{"formula": "Zn4PdHf", "sg": "P6/mmm", "xc": "MACE-MPA-0 (machine-learned potential)", "B_0 [GPa]": 111}
{"formula": "Ag6BiSb", "sg": "Pmm2", "xc": "DFT (PBEsol)", "B_0 [GPa]": 92}
{"formula": "SnAgPdHf", "sg": "F-43m", "xc": "HISS", "B_0 [GPa]": 142}
{"formula": "HgBa2O3", "sg": "R-3m", "xc": "DFT (PBEsol)", "B_0 [GPa]": 62}
{"formula": "CuScY", "sg": "P4/nmm", "xc": "DFT (PBEsol)", "B_0 [GPa]": 67}
{"formula": "Mg4Hg3Se7", "sg": "R3", "xc": "DFT (PBEsol)", "B_0 [GPa]": 49}
{"formula": "Al5CoY", "sg": "P4/mmm", "xc": "DFT (PBEsol)", "B_0 [GPa]": 100}
{"formula": "InGa4N5", "sg": "Imm2", "xc": "DFT (PBEsol)", "B_0 [GPa]": 175}
{"formula": "Ta3Ir5", "sg": "Amm2", "xc": "DFT (PBEsol)", "B_0 [GPa]": 316}
{"formula": "K2Li4AsSb", "sg": "Pmm2", "xc": "DFT (PBEsol)", "B_0 [GPa]": 19}
{"formula": "CrTiWN3", "sg": "P3m1", "xc": "HSE06 hybrid DFT", "B_0 [GPa]": 353}
{"formula": "Zn3Au2Y", "sg": "P6/mmm", "xc": "DFT (PBEsol)", "B_0 [GPa]": 116}
{"formula": "Nb3CN2", "sg": "Amm2", "xc": "PET-OMat-S (machine-learned potential)", "B_0 [GPa]": 273}
{"formula": "SiS2", "sg": "Cc", "xc": "PET-OMAD-S (machine-learned potential)", "B_0 [GPa]": 26}
{"formula": "Ga2B3P5", "sg": "Imm2", "xc": "PET-OMAD-S (machine-learned potential)", "B_0 [GPa]": 121}
{"formula": "SnCuLaS3", "sg": "P2_1/m", "xc": "DFT (PBEsol)", "B_0 [GPa]": 36}
{"formula": "PtSn2NbS8", "sg": "P2/m", "xc": "rVV10", "B_0 [GPa]": 39}
{"formula": "Ti3Mo3RhCu", "sg": "R3", "xc": "PET-MAD-S 1.6 (machine-learned potential)", "B_0 [GPa]": 171}
{"formula": "AuBaSiGe2", "sg": "I4mm", "xc": "DFT (PBEsol)", "B_0 [GPa]": 79}
{"formula": "In4Al2ZnMgSr4", "sg": "P1", "xc": "PET-OMat-S (machine-learned potential)", "B_0 [GPa]": 34}
{"formula": "CdEu4Ba", "sg": "P4/mmm", "xc": "PET-OMat-S (machine-learned potential)", "B_0 [GPa]": 13}
{"formula": "Bi3Mg4Cs", "sg": "P4/mmm", "xc": "DFT (PBEsol)", "B_0 [GPa]": 22}
{"formula": "AgAuCaBa", "sg": "F-43m", "xc": "HSE06 hybrid DFT", "B_0 [GPa]": 31}
{"formula": "FrScS2", "sg": "P63/mmc", "xc": "DFT (PBEsol)", "B_0 [GPa]": 51}
{"formula": "FeRuO3", "sg": "Amm2", "xc": "SevenNet-0 (machine-learned potential)", "remark": "not the ground state; doubtful: it relaxed to a cell whose proportions differ from the given one's by over 8%", "B_0 [GPa]": 124}
{"formula": "Sc3LaS4", "sg": "Pm-3m", "xc": "SevenNet-0 (machine-learned potential)", "B_0 [GPa]": 96}
{"formula": "AlIn4CuSe8", "sg": "P-42m", "xc": "PET-OMAD-S (machine-learned potential)", "B_0 [GPa]": 32}
{"formula": "CrMoV2", "sg": "Fm-3m", "xc": "DFT (PBEsol)", "B_0 [GPa]": 238}
{"formula": "ordered Ga0.125Al0.875P", "sg": "P3m1", "xc": "PET-OMAD-S (machine-learned potential)", "B_0 [GPa]": 82}
{"formula": "PoAl2S4", "sg": "I4/m", "xc": "optB88-vdW", "B_0 [GPa]": 30}
{"formula": "PtCr5", "sg": "Cmmm", "xc": "DFT (PBEsol)", "remark": "doubtful", "B_0 [GPa]": 204}
{"formula": "Ru3PtGeSi3", "sg": "P4mm", "xc": "PET-MAD-S 1.6 (machine-learned potential)", "B_0 [GPa]": 202}